monoclinic WAs₂ (tungsten diarsenide) (#12)
functional: r²SCAN
B0: 160 GPa